Calculated properties

## bare NiSi (010) substrate (Pnma axes, b < a, c), Cl atom (bonded to Si of the surface; one of 2 alike) of reacted SOCl2 (split into OS (on Ni and Si) and 2 × Cl (on Si)), adsorption density 0.89 nm⁻²
r2SCAN ΔSCF on r2SCAN+rVV10 geometries results
remark: its lab check passed, but had no case like this; the thin slab distorts; the surface is metastable, as it has a lower form; other products may be lower
Cl 2p3/2 binding energy (referenced to the Fermi level, calibrated to one measured line): 198.43 eV

## PbF2 (bulk) (Fm-3m), etch reaction PbF2(s) + CH3OH(g) → PbF(OCH3)(g) + HF(g)
ωB97M-V//r2SCAN+rVV10 results
remark: only r2SCAN+rVV10 has a lab check's verdict
ΔE_rxn per atom removed (overall reaction): 2.98 eV

## clean GaN(0001)-2×2 with Ga adatoms, band of the symmetric stretch of H bonded to two Ga (mixed with the antisymmetric stretch of H bonded to two Ga; one mode per cell) at the reacting site after the step H2(g) → H* + H* (at an adatom and the nearest rest atom (bare Ga and bare Ga)), 1.0 nm² surface cell
rev-vdW-DF2 results
remark: not checked against measurements; the product may have lower forms
integrated IR absorption intensity per cell, polarised along the surface normal: 1.1 km/mol

## AlN(10-10), with one NH2 on each top Al and one H on each top N, after adsorbing 1.1 HCl per nm², 0.93 nm² cell
rev-vdW-DF2//r2SCAN+rVV10 results
shift of the vacuum level from the unmodified surface, relative to the potential deep in the slab: 0.44 eV

## gallium monoarsenide (No. 216), ordered alloy with beryllium at a site fraction x = 1/8 on the gallium sublattice, charge-neutral Ga7BeAs8 cell with F-43m symmetry, sheared on the (111) plane in the [11-2] direction, remaining stresses relaxed to zero
DFT (r2SCAN) results
strain normal to the shear plane at 42% shear strain: -1.1 %
strain normal to the shear plane at 45.5% shear strain: -1.5 %

## the Σ5 (310)[001] symmetric tilt grain boundary in bcc Mo, pulled along its normal at 0 K with the lateral lattice held, 26-site bicrystal 3.2 Å across at its narrowest with boundaries 13 Å apart, 450 eV cutoff, strain counted from the clean bicrystal's length, tension positive
DFT (r2SCAN) results
normal stress at 0% strain: -0.2 GPa
normal stress at 3% strain: 11.2 GPa
normal stress at 6% strain: 20.3 GPa
normal stress at 9% strain: 27.1 GPa
normal stress at 12% strain: 32.1 GPa
normal stress at 13.5% strain: 33.9 GPa

## loss of one H atom from adsorbed CHCH2OH to the Co(0001) surface, leaving CCH2OH* and H*
harmonic transition-state theory on r2SCAN+rVV10//rev-vdW-DF2 results
remark: the same calculation in rev-vdW-DF2 missed its lab check on barriers
log10 of the forward rate constant in s⁻¹ at 200 °C: 9.1
log10 of the forward rate constant in s⁻¹ at 300 °C: 9.9
log10 of the forward rate constant in s⁻¹ at 400 °C: 10.5
log10 of the reverse rate constant in s⁻¹ at 300 °C, per site at unit coverages: 7.8

## amorphous Al2O3 with 7.2 OH per nm², MoO2Cl2 adsorbed on a full inhibitor layer of butyltrihydroxysilane (bound by Si(nBu)(OH)3 + OH* → SiC4H11O3* + H2O; 3.6 per nm²), 1.11 nm² cell
transition-state theory on ωB97M-V//r2SCAN+rVV10 results
remark: not checked against measurements; one patch of a glass that a learned potential made; the slab has a lower form; with estimated vibrations
Arrhenius activation energy for molecular desorption (400 °C): 0.93 eV
log10 of the molecular desorption rate constant in s⁻¹ at 250 °C: 8.3
log10 of the molecular desorption rate constant in s⁻¹ at 400 °C: 10.3
log10 of the molecular desorption rate constant in s⁻¹ at 550 °C: 11.6

## HCHO on an isolated monolayer of MoS2, intact molecule, surface coverage 0.72 nm^-2
rev-vdW-DF2//r2SCAN+rVV10 results
remark: not checked against measurements
adsorption energy, negative when adsorption is favourable: -0.17 eV

## the reaction HCN* → CN* + H* on Si-terminated tetragonal WSi2(112)
rev-vdW-DF2 results
stretched C-H bond length in the TS geometry (bond breaking): 1.55 Å
magnitude of the TS imaginary frequency with the slab atoms held fixed: 1219 cm^-1
net QTAIM charge on the adsorbate in the transition state: -1.35 e
ZPE correction to Ea,fwd: -0.17 eV

## aluminium arsenide, H_i–Vac_As complex, most stable geometry for each charge state
DD-r2SCAN results
remark: not checked against measurements
(0/2+) thermodynamic transition level above the valence band edge: 0.97 eV
∂(ε(+2/0) − E_VBM)/∂P: -76 meV/GPa
pressure coefficient of EC − ε(+2/0): 58 meV/GPa

## Al(Me-amd)Cl2 on IrAl(110), mixed Al/Ir termination, Me-amd: N,N'-dimethylacetamidinate
optB88-vdW//rev-vdW-DF2 results
remark: the same calculation in rev-vdW-DF2 missed its lab check
surface binding energy of the adsorbate, Eb (negative if bound): -2.15 eV
formation energy referenced to solid Al and gas-phase CH4, NH3, HCl and H2: -1.56 eV